Computed values

crystal, symmetry, theory, remark, magnetization M [μB per atom]
Ta3V2BeSi3, Pnma, DFT-r2SCAN, -, 0.00
Ba₅O₂₄Ru₆, P1̄, DFT-r2SCAN, the magnetic order is undecided, 0.17
double perovskite La₂LiO₆Ta, -, DFT-HSE06, -, 0.00
I₃KP₂Sr₄, R3̄m, DFT-r2SCAN, -, 0.00
alpha-aluminium sulfide, -, HSEsol, -, 0.00
N₂O₁₁Ti₇, C2/m, DFT-HSE06, -, 0.00
La₂Lu₃MoSb₂Y, Pmm2, DFT-r2SCAN, -, 0.20
Ag₆O₄₈Sc₅Se₁₂Tl, C2/m, DFT-r2SCAN, -, 0.00